Computed values

* CsKNa2Te2 (space group P4mm): DFT-HSE06 theoretical maximum gap around the Fermi energy 2.670 eV, theoretical gap between the highest occupied and lowest unoccupied levels 2.670 eV